Calculated properties

Calculations on Mn2PdPtTe8 [C2/m, no. 12] with BEEF-vdW yield an electronic DOS in a window of about ±0.4 eV centered on the Fermi energy of 0.556 states/eV per atom, a spin polarization near the Fermi level of -23.95 % and a largest local spin magnetic moment μ_spin of 2.711 Bohr magnetons.
Calculations on Zr3Co2PtAl3 [P-62m, no. 189] with PBEsol yield an electronic DOS in a window of about ±0.4 eV centered on the Fermi energy of 0.603 states/eV per atom.
With LDA, we obtain for a neutral Cu vacancy in MnCu3Te4 [P-43m, no. 215] (32-atom simulation cell) an electronic DOS in a window of about ±0.4 eV centered on the Fermi energy of 0.525 states/eV per atom, a spin polarization near the Fermi level of 42.49 %, a total magnetization of the cell of 7.363 Bohr magnetons and a largest local spin magnetic moment μ_spin of 2.701 Bohr magnetons.
Calculations on a neutral I self-interstitial in ruthenium(III) iodide [P63/mcm, no. 193] (24-atom simulation cell) with r2SCAN+rVV10 (remark: doubtful: the cells may differ in a second way, such as a distortion that only some of them made, so their differences needn't come from the stated change) yield an electronic DOS in a window of about ±0.4 eV centered on the Fermi energy of 0.452 states/eV per atom.
Calculations on Hf3TiN4 [P4/mmm, no. 123] with PBEsol+U yield an electronic DOS in a window of about ±0.4 eV centered on the Fermi energy of 0.355 states/eV per atom.
Calculations on Nb at the Pt position (11-fold site) in Pt2Ge [P31m, no. 157] (1 out of 18) with optB88-vdW yield an electronic DOS in a window of about ±0.4 eV centered on the Fermi energy of 0.340 states/eV per atom.
With r2SCAN+SOC, we obtain for Pb at the Ta position in 1T-tantalum(IV) sulfide [P-3m1, no. 164] (5.56% Pb substitution) (remark: doubtful: the cells may differ in a second way, such as a distortion that only some of them made, so their differences needn't come from the stated change) an electronic DOS in a window of about ±0.4 eV centered on the Fermi energy of 0.372 states/eV per atom.
Calculations on Hg2SnSiAs4 [Fmm2, no. 42] with r2SCAN yield an electronic DOS in a window of about ±0.4 eV centered on the Fermi energy of 0.145 states/eV per atom.
Calculations on Sc substituting for V in D022 VAl3 [I4/mmm] (1 in 9) with PBEsol yield an electronic DOS in a window of about ±0.4 eV centered on the Fermi energy of 0.340 states/eV per atom.
With HSE06, we obtain for Cu substituting for Ti in γ-TiAl [P4/mmm] (1 in 16) an electronic DOS in a window of about ±0.4 eV centered on the Fermi energy of 0.553 states/eV per atom.
Calculations on Pd at the Au position (site 1 of 2) in Au3Ag12Cu [P4/mmm, no. 123] (1 out of 6) with HSE06 yield an electronic DOS in a window of about ±0.4 eV centered on the Fermi energy of 0.244 states/eV per atom.
Calculations on Te substituting for Ti in CaTi2O4 [Cmcm] (1 in 12) with r2SCAN yield an electronic DOS in a window of about ±0.4 eV centered on the Fermi energy of 0.360 states/eV per atom.
Calculations on ZrTaSi [P-62m, no. 189] with r2SCAN yield an electronic DOS in a window of about ±0.4 eV centered on the Fermi energy of 0.749 states/eV per atom.
With PBEsol, we obtain for MoSn2O6 [P42/mnm, no. 136] an electronic DOS in a window of about ±0.4 eV centered on the Fermi energy of 0.348 states/eV per atom, a spin polarization near the Fermi level of 24.36 % and a largest local spin magnetic moment μ_spin of 0.607 Bohr magnetons.
With r2SCAN+SOC, we obtain for Mg2PdAu6 [C2/m, no. 12] an electronic DOS in a window of about ±0.4 eV centered on the Fermi energy of 0.285 states/eV per atom.
Calculations on a neutral C self-interstitial in Si3C2Ge [Pmn21, no. 31] (24-atom simulation cell) with HSE06 yield an electronic DOS in a window of about ±0.4 eV centered on the Fermi energy of 0.099 states/eV per atom.
With BEEF-vdW, we obtain for a neutral N vacancy (site 4 of 6) in Cr3HfTi2N6 [P3m1, no. 156] (48-atom simulation cell) an electronic DOS in a window of about ±0.4 eV centered on the Fermi energy of 0.413 states/eV per atom, a spin polarization near the Fermi level of 8.30 %, a total magnetization of the cell of 30.07 Bohr magnetons and a largest local spin magnetic moment μ_spin of 2.592 Bohr magnetons.
Calculations on Au substituting for Ir in TiFe2Ir [F-43m] (1 in 8) with PBEsol yield an electronic DOS in a window of about ±0.4 eV centered on the Fermi energy of 0.628 states/eV per atom, a spin polarization near the Fermi level of -25.11 %, a total magnetization of the cell of 37.6 Bohr magnetons and a largest local spin magnetic moment μ_spin of 2.878 Bohr magnetons.
With r2SCAN, we obtain for N at the O position in Ra2CaPtO6 [Fm-3m, no. 225] (1 out of 24) an electronic DOS in a window of about ±0.4 eV centered on the Fermi energy of 0.637 states/eV per atom.
With SG4, we obtain for Re at the Si position in dizirconium silicide [I4/mcm, no. 140] (12.5% Re substitution) an electronic DOS in a window of about ±0.4 eV centered on the Fermi energy of 0.770 states/eV per atom.
With rev-vdW-DF2, we obtain for V7PbAl4C4 [Cm] (close pair) an electronic DOS in a window of about ±0.4 eV centered on the Fermi energy of 0.524 states/eV per atom.
With rVV10, we obtain for S at the Cl position in lithium hexachloroiridate(IV) [R-3, no. 148] (4.17% S substitution) an electronic DOS in a window of about ±0.4 eV centered on the Fermi energy of 0.514 states/eV per atom, a spin polarization near the Fermi level of -29.25 %, a total magnetization of the cell of 0.967 Bohr magnetons and a largest local spin magnetic moment μ_spin of 0.504 Bohr magnetons.
Calculations on Cd at the Pt position in Cr3Si-type V3Pt (1 out of 8) with HSE12s yield an electronic DOS in a window of about ±0.4 eV centered on the Fermi energy of 0.708 states/eV per atom.
With SOGGA, we obtain for Co at the Ag position in AgNiTe2 [R-3m, no. 166] (1 out of 7) an electronic DOS in a window of about ±0.4 eV centered on the Fermi energy of 0.539 states/eV per atom.